DFT results

## Na3FeO4 (I4/mmm)
PBEsol+DMFT results
remark: not the ground state
largest long-lived d-shell local moment in the paramagnetic state: 3.069 μB
max. instantaneous d moment: 3.326 μB